First-principles data

Formula, Space group, Method, Mean density of states in a window of roughly ±0.4 eV centred on EF [states/eV per atom]
LaPd2Y, #6, LDA+U+SOC, 0.685